First-principles data

According to DFT-PBE, PbTa2SiGe4 (P-42m) (remark: doubtful: the cell and its end members may not have kept one structure) has an energy of mixing from Pb3SiGe4 and Ta3SiGe4 in the P-43m structure of -2.847 meV/atom.